At the r2SCAN level, CaPtSn (space group P4/nmm) shows a density of states within about 0.2 eV of the Fermi level of 0.553 states/eV per atom.

At the LDA level, Sn4ZnSe5 (space group I4) shows a volume of 24.5 Å³ per atom.

At the LDA level, MgHgZn2S4 (space group R3m) (biaxially strained by -1.2% in the (0001) plane) shows a volume of 20.7 Å³ per atom.

At the rev-vdW-DF2 level, AuAlS2 (space group R-3m) shows a mean electron mass of 0.31 electron masses.

At the PBEsol level, SrCa2O3 (space group Immm) shows a bulk modulus of 88 GPa.

At the r2SCAN level, MgHgZn3S5 (space group R3m) shows a density of 4.514 g/cm³, a mean distance to the nearest neighbour of 2.366 Å, a lattice constant a of 3.909 Å, a lattice constant c of 48.48 Å and a mean distance from the Mg site to its 4 nearest neighbours of 2.426 Å.

According to r2SCAN, RuAl7 (space group Fmmm) has a resistivity at 300 K of 16.2 μΩ cm.

At the LDA level, MnP-type PdSi (biaxially strained by -3% in the (001) plane) shows a density of states within about 0.2 eV of the Fermi level of 0.279 states/eV per atom, an energy relative to the unstrained cell of 19.96 meV/atom and a mean in-plane stress, positive in tension of -7.516 GPa.

According to RPA@r²SCAN, LiVOsSn (space group F-43m) has an energy of formation of -0.23 eV per atom.

According to PET-OMAD-S (machine-learned potential), Mg5Cu (space group P-62m) has an energy of formation of 0.03 eV per atom.

According to PBEsol, CaMgAu2In2 (space group P-3m1) has an energy of formation of -0.52 eV per atom.

According to MACE-MPA-0 (machine-learned potential), W4GeSi7 (space group P4mm) has a volume of 13.7 Å³ per atom.

At the HSE06 level, Ta3Tl (space group P4/mmm) (at a pressure of 1.5 GPa) shows a theoretical band gap of 0.00 eV.

According to HISS, CuYTe2 (space group I-42d) has a mean electron mass of 0.96 electron masses.

At the AM05 level, Ru3PtGeSi3 (space group P4mm) shows a density of states within about 0.2 eV of the Fermi level of 0.417 states/eV per atom.

According to HSE06, VAl2 (space group Cmmm) has an elastic Debye temperature of 623.9 K.

At the HSE06 level, VFe4AlSi2 (space group R-3m) (-1.5% biaxial strain in the (10-10) plane) shows a volume of 10.3 Å³ per atom.

According to r2SCAN, NaAg2InCl6 (space group R3) (biaxially strained by -3% in the (0001) plane) has a volume of 23.8 Å³ per atom.

At the PBEsol level, Sc4Co (space group I4/m) (remark: without LO-TO splitting) shows a top optical phonon of 239 cm⁻¹.

At the r2SCAN level, MgZn4Te2Se3 (space group P1) shows a hole mass (harmonic mean over directions) of 0.355 m_e, a highest zone-centre vibration of the computed cell of 289.5 cm⁻¹ and an energy of mixing from MgZn4Se5 and MgZn4Te5 in the I-4 structure of 19.85 meV/atom.

In the lab, InSb (zincblende, F-43m) shows a formation enthalpy of -30.5 kJ/mol (300 K). According to HSE06, InSb (space group R-3m) has an energy of formation of 0.00 eV per atom.

According to r²SCAN-L, ZnNbCu4 (space group F-43m) has a volume of 13.2 Å³ per atom.

According to LDA, GeSi3 (space group Pmmn) (biaxially strained by +1.5% in the (001) plane) has an energy relative to the unstrained cell of 4.482 meV/atom and a mean in-plane stress, positive in tension of 2.345 GPa.

At the r2SCAN level, TiVGe2Si2 (space group F222) shows a density of 5.875 g/cm³, a mean distance to the nearest neighbour of 2.535 Å, a lattice constant a of 4.789 Å, a lattice constant b of 8.303 Å, a lattice constant c of 8.537 Å and a mean distance from the V site to its 10 nearest neighbours of 2.682 Å.